DFT results

SevenNet-0 (machine-learned potential) predicts that intermetallic V₂CuGa [Ama2] has a ΔHf of 0.0 eV per atom. MACE-MPA-0 (machine-learned potential) predicts that HfCe₂N₂S₂ [I4/mmm] has a ΔHf of -1.8 eV per atom. TPSS predicts that lead titanium tin oxide (Pb₂TiSnO₆) [P4/mmm] (remark: doubtful: it includes the strain energy of another functional's geometry) has a ΔHf of -1.9 eV per atom. MS1 gives intermetallic V₄NbGa₃ [I4/mmm] (remark: doubtful: it includes the strain energy of another functional's geometry) a ΔHf of -0.1 eV per atom. r2SCAN+D3(BJ) gives BiK₂SbO₄ [C2] (remark: doubtful: it includes the strain energy of another functional's geometry) a ΔHf of -1.6 eV per atom. GGA-PBEsol gives scandium niobium indium carbide (ScNbInC) [P3̄m1] a ΔHf of -0.6 eV per atom. rSCAN gives titanium gallium carbide (Ti₃GaC) [Pm3̄m] (remark: doubtful: it includes the strain energy of another functional's geometry) a ΔHf of -0.7 eV per atom. r2SCAN+SOC predicts that intermetallic HfPd₆Al [Amm2] (remark: doubtful: it includes the strain energy of another functional's geometry) has a ΔHf of -0.8 eV per atom. GGA-PBEsol gives Ba2RuHgN [P4/mmm] a ΔHf of -0.5 eV per atom. HSE06 predicts that intermetallic V₂CrTi [P4/mmm] has a ΔHf of 0.4 eV per atom. GGA-PBEsol predicts that Ti2MoNi [P4/mmm] has a ΔHf of -0.3 eV per atom. r2SCAN+rVV10 gives Pt₂CaGeSi [P4/nmm] a ΔHf of -0.9 eV per atom.